DFT results

r2SCAN meta-GGA run on C5NV3Zr3 [No. 123] finished: density = 6.204 g/cm³, mean nearest-neighbour (NN) spacing = 2.184 Å, a-axis lattice constant = 3.185 Å, cell length c = 13.21 Å, average distance from the Zr site to its 6 nearest neighbors = 2.235 Å
PET-MAD-S 1.6 (machine-learned potential) run on CaHAs [Pnma] (remark: without LO-TO splitting) finished: highest phonon wavenumber at q = 0 (without LO–TO splitting) = 2114 1/cm
r2SCAN meta-GGA run on Co2Ge2Ni [No. 160], +1.6% uniaxial deformation along [11-20] finished: DOS near EF (about ±0.2 eV) = 0.500 states/eV per atom, strain energy = 1.521 meV/atom, applied uniaxial stress (σ > 0 for tension) = 2.511 GPa
mBJ run on Co2GaLiO4 [No. 121] (remark: not the ground state) finished: maximum local spin moment = 2.749 μ_B
r2SCAN meta-GGA run on ordered Ba2LaAl0.5In0.5O [No. 139] finished: DOS near EF (about ±0.2 eV) = 0.734 states/eV per atom
HSE06 hybrid DFT run on Nb4B2SnS [P-6m2] finished: DOS near EF (about ±0.2 eV) = 0.316 states/eV per atom, modulus of rigidity (Hill average) = 110.0 GPa, Hill Young's modulus EH = 274.2 GPa, elastic stiffness constant C11 = 298.1 GPa, elastic stiffness constant C12 = 106.6 GPa, elastic stiffness constant C13 = 128.2 GPa
r2SCAN meta-GGA run on C2YZr [No. 123], at the lattice parameters of YZrN2 finished: mean nearest-neighbour (NN) spacing = 2.360 Å, average distance from the C site to its 6 nearest neighbors = 2.363 Å
rVV10 run on ordered Pb2HgS1.5Se1.5 [No. 12] finished: computed band gap Eg = 0.00 eV
r2SCAN+rVV10 run on CGe4Sn [No. 119], at a pressure of 2 GPa finished: DOS near EF (about ±0.2 eV) = 0.170 states/eV per atom
DFT (PBEsol) run on Sc4TiVPd6 [C2/m] finished: Poisson's ratio (Voigt–Reuss–Hill average) = 0.398, longitudinal sound velocity vl (polycrystalline) = 4.701 km s⁻¹, shear sound speed (polycrystalline) = 1.933 km s⁻¹, Debye temperature from elastic wave velocities = 255.3 K
BEEF-vdW run on CGe3Si6 [No. 8], -3% uniaxial deformation along [001] (remark: doubtful: the gap is so narrow that the bands may be crossed or inverted) finished: computed smallest valence-to-conduction band gap at the same k-point = 0.431 eV
DFT (PBEsol) run on BeCdSSe [No. 25] finished: directionally averaged hole effective mass (harmonic mean) = 0.336 mₑ, modulus of rigidity (Hill average) = 29.10 GPa, Hill Young's modulus EH = 76.62 GPa, Poisson's ratio (Voigt–Reuss–Hill average) = 0.316, longitudinal sound velocity vl (polycrystalline) = 4.788 km s⁻¹
vdW-DF3-opt1 run on Al2Cu2IrNiTi2 [No. 115] finished: DOS near EF (about ±0.2 eV) = 0.651 states/eV per atom
DFT (PBEsol) run on Ba2AlSbO6 [Fm-3m] finished: volume per atom = 12.5 Å^3/atom
rVV10 run on HfSeTe [No. 156] (remark: without LO-TO splitting) finished: highest phonon wavenumber at q = 0 (without LO–TO splitting) = 201 1/cm
HSE06 hybrid DFT run on ordered Ta0.5Nb0.5Cr2 [No. 216] finished: DOS near EF (about ±0.2 eV) = 0.559 states/eV per atom, modulus of rigidity (Hill average) = 46.64 GPa, Hill Young's modulus EH = 132.3 GPa, elastic stiffness constant C11 = 294.0 GPa, elastic stiffness constant C12 = 256.6 GPa, elastic stiffness constant C44 = 84.42 GPa